Calculated properties

formula	system	functional	La–F separation [Å]
gaseous LaF⁺	doublet, cation of: lanthanum monofluoride	ωB97X-D3(BJ)	2.055